According to r2SCAN+D4, monoclinic CH3BF2 (space group P21/m) has an E_latt of 32.0 kJ mol⁻¹. At the r2SCAN+D4 level, triclinic TaAsF8 (space group P1) shows an E_latt of 84.4 kJ mol⁻¹. According to r2SCAN+D4, rhombohedral mercury iodide HgI2 (space group R-3m) has an E_latt of 34.1 kJ mol⁻¹. According to r2SCAN+D4, As2P12Se6 (space group P1) has an E_latt of 218.7 kJ mol⁻¹. At the r2SCAN+rVV10 level, orthorhombic NH3BH3 (space group Pmn21) shows an E_latt of 95.4 kJ mol⁻¹. At the r2SCAN+D4 level, triclinic PtTe2Cl6 (space group P-1) shows an E_latt of 158.4 kJ mol⁻¹. At the r2SCAN+D4 level, monoclinic AlICl6 (space group C2/m) shows an E_latt of 125.4 kJ mol⁻¹. According to r2SCAN+D4, triclinic CH3SCl3 (space group P-1) has an E_latt of 78.3 kJ mol⁻¹ and a crystal lattice energy with the vdW correction omitted of 47.3 kJ mol⁻¹.